## Hf5Fe4Zn (space group P4/mmm), (110) surface, 6.6 Å film
hybrid DFT (HSE06) results
remark: doubtful: it includes the strain energy of another functional's geometry
surface energy: 1.90 J/m²

## TiVWMn (110) (space group F$\bar{4}$3m), 10.6 Å thick film
hybrid DFT (HSE06) results
remark: doubtful: it includes the strain energy of another functional's geometry
surface energy: 2.86 J/m²

## ZnSe (11$\bar{2}$0) (space group R3m), 9.9 Å thick film
r²SCAN+D4+SOC results
remark: doubtful: it includes the strain energy of another functional's geometry
surface energy: 0.49 J/m²
experiment: ZnSe (F-43m): surface energy 0.6 J/m² ((110) face, fracture energy, fracture experiments)

## NiCu$_{2}$Sn$_{4}$ (001) (space group C2/m), 5.1 Å thick film
r²SCAN+rVV10 results
surface energy: 0.83 J/m²

## InSn3 (space group I4/mmm), (100) surface, 4.7 Å film
DFT (PBEsol) results
surface energy: 0.40 J/m²

## ScHf$_{4}$Zn$_{5}$ (101) (space group P4/mmm), 9.6 Å thick film
PET-OMAD-S (machine-learned potential) results
surface energy: 1.93 J/m²

## MoCoGa (110) (space group F$\bar{4}$3m), 7.9 Å thick film
DFT (r2SCAN) results
surface energy: 2.70 J/m²

## IrAuSn$_{4}$ (101) (space group P4/mmm), 3.8 Å thick film
r²SCAN+SOC results
remark: doubtful: it includes the strain energy of another functional's geometry
surface energy: 0.63 J/m²

## ZrTaC$_{2}$ (001) (space group P4/nmm), 9.1 Å thick film
r²SCAN+SOC results
surface energy: 1.64 J/m²

## Mo$_{2}$CoB$_{2}$ (100) (space group Immm), 7.9 Å thick film
DFT (r2SCAN) results
remark: doubtful: the cells may differ in a second way, such as a distortion that only some of them made, so their differences needn't come from the stated change
surface energy: 3.92 J/m²

## ScNiAl (10$\bar{1}$0) (space group P$\bar{6}$2m), 11.8 Å thick film
MACE-MPA-0 (machine-learned potential) results
surface energy: 1.57 J/m²

## InGaNSb (space group Pmn21), (100) surface, 11.5 Å film
GAM results
remark: doubtful: it includes the strain energy of another functional's geometry
surface energy: 0.05 J/m²

## SrFeB (100) (space group P4/nmm), 7.4 Å thick film
optB88-vdW results
remark: doubtful: it includes the strain energy of another functional's geometry
surface energy: 1.51 J/m²

## Cd$_{3}$S$_{2}$Te (10$\bar{1}$0) (space group P6$_{3}$mc), 7.4 Å thick film
HISS results
remark: doubtful: it includes the strain energy of another functional's geometry
surface energy: 0.27 J/m²

## Au$_{2}$In$_{2}$SnBi (11$\bar{2}$0) (space group R3m), 4.6 Å thick film
DFT (r2SCAN) results
surface energy: 0.53 J/m²

## CrFe$_{2}$Pd$_{8}$ (001) (space group C2/m), 11.6 Å thick film
rMS-RPBEl results
remark: not the ground state; doubtful: it includes the strain energy of another functional's geometry
surface energy: 1.71 J/m²

## CoNi2Zn (space group R-3m), (11-20) surface, 6.3 Å film
DFT (r2SCAN) results
surface energy: 2.02 J/m²

## CdZn$_{2}$S$_{2}$Te (11$\bar{2}$0) (space group P3m1), 8.1 Å thick film
r²SCAN+D3(BJ) results
surface energy: 0.45 J/m²

## ScPtIn$_{2}$ (001) (space group Cmcm), 15.1 Å thick film
r²SCAN+SOC results
remark: doubtful: it includes the strain energy of another functional's geometry
surface energy: 1.28 J/m²

## Mg3Sc3Pd2Au (space group P-62m), (10-10) surface, 12.4 Å film
DFT (r2SCAN) results
surface energy: 1.25 J/m²

## NaScS$_{2}$ (11$\bar{2}$0) (space group R$\bar{3}$m), 5.6 Å thick film
HISS results
remark: doubtful: it includes the strain energy of another functional's geometry
surface energy: 0.98 J/m²

## BaIrPtGa$_{2}$ (100) (space group P4/nmm), 6.6 Å thick film
r²SCAN-L results
remark: doubtful: it includes the strain energy of another functional's geometry
surface energy: 0.94 J/m²

## Sc$_{2}$HfGe$_{2}$ (100) (space group P4/mbm), 10.7 Å thick film
HSEsol results
remark: doubtful: it includes the strain energy of another functional's geometry
surface energy: 2.08 J/m²

## MgHfZrPd (110) (space group P4mm), 13.8 Å thick film
HISS results
remark: doubtful: it includes the strain energy of another functional's geometry
surface energy: 1.72 J/m²